Compound  Space group  Functional  Result
monoclinic Ni18SiSb17(0 0 1) slab  Cm, monoclinic  RPBE  adsorption energy of S by RPBE -1.63 eV
orthorhombic Be8BCl3F16  Pmm2, orthorhombic  r2SCAN meta-GGA  volume 19.0 Å³/atom